Compound & Symmetry & Theory & Real part of the dielectric function at 633 nm & Imaginary part of the dielectric function at 633 nm \\
\hline
orthorhombic In4NiPr & No. 63 & DFT-r2SCAN & -2.4 & 27 \\